Simulation summary

Calculations on CaPbI4 [P2/m, monoclinic] with DFT (LDA) (remark: doubtful: it includes the strain energy of another functional's geometry) yield an energy relative to the composition-weighted average of PbI2 and CaI2 in their P-3m1 forms of -0.180 meV atom⁻¹.